DFT results

AlN in the flat-layer P6_3/mmc-type hexagonal structure (planarity imposed), 41.7% of cation sites occupied by Sc, εxx = εyy = +1% referred to the wurtzite phase's (0001) plane, one SQS realization, Al28Sc20N48
functional: r2SCAN+rVV10
remark: not checked against measurements
a-axis length: 3.341 Å
unit-cell dimension along the c axis: 4.444 Å

perovskite SrTiO3/BaTiO3 (001) superlattice, 1 and 1 cation planes in turn, stress-free, space group Cm, pseudocubic axes a ≤ b
functional: PBEsol
remark: not checked against measurements
unit-cell dimension a: 3.943 Å
lattice parameter b: 3.943 Å
length of lattice vector c: 3.936 Å
unit-cell volume per formula unit (V/Z): 61.20 Å3
mean octahedron–anion–octahedron bond angle: 173.8 degrees
largest absolute difference between a cell angle and 90°: 0.1 degrees

layered hexagonal (held flat) Al0.83Sc0.17N with compensating vacancies on 4.17% of the cation sites and compensating vacancies on 4.17% of the N sites, zero stress, one Al38Sc8N46 special quasirandom structure (SQS)
functional: r²SCAN
a-axis length: 3.368 Å
unit-cell dimension along the c axis: 4.230 Å

AlN in the flat-layer P6_3/mmc-type hexagonal structure (planarity imposed), with B on 16.7% and Y on 16.7% of cation sites, zero stress, one Al32B8Y8N48 special quasirandom structure (SQS)
functional: PBEsol
remark: not checked against measurements
a-axis length: 3.384 Å
unit-cell dimension along the c axis: 4.443 Å

wurtzite-type GaN with lutetium substituted on 8.33% of the cation sites, (0001) film, biaxial strain ε = +2%, one quasi-random cation arrangement in a Ga44Lu4N48 cell
functional: LDA
remark: not checked against measurements
a-axis length: 3.259 Å
unit-cell dimension along the c axis: 5.101 Å

rock salt Al0.67Sc0.33N with Ti on 2.08% of the cation sites and C on 2.08% of the anion sites, stress-free, one quasi-random Al31Sc16TiCN47 cell
functional: r2SCAN+rVV10
remark: not checked against measurements
a-axis length: 4.220 Å

anatase TiO2 with 1 Be for Ti and 2 Ta for Ti in 16 formula units, lowest arrangement found, stress-free, space group P1, the ideal anatase cell's axes a ≤ b
functional: r2SCAN+rVV10
remark: not checked against measurements
unit-cell dimension a: 3.797 Å
lattice parameter b: 3.797 Å
length of lattice vector c: 9.518 Å
unit-cell volume per formula unit (V/Z): 34.31 Å3
largest absolute difference between a cell angle and 90°: 0.2 degrees

wurtzite AlN with Sc on 8.33% of the cation sites, (0001) film at 0% biaxial strain, one quasi-random Al44Sc4N48 cell
functional: r²SCAN
remark: not checked against measurements
a-axis length: 3.145 Å
unit-cell dimension along the c axis: 4.995 Å